First-principles data

| compound | system | theory | remark | isotropic hfcc for ¹⁹⁵Pt [MHz] |
|---|---|---|---|---|
| m-zirconium(IV) oxide | substitutional platinum impurity at the zirconium site (Pt<sub>Zr</sub>), charge -3, spin 1/2, about C1 symmetry, nucleus: Pt with 4 O at 2.02 to 2.33 Å and 1 Zr at 2.79 Å, part of the defect and with the most spin | r²SCAN on HSE06 geometries | transition-metal guests' couplings missed their lab check; this charge is never the stable one; much of the isotropic part may be the PAW potential's error; the orbital term is left out, and may be large; in a test radical the isotropic part was over 25% off the all-electron value | 1079 |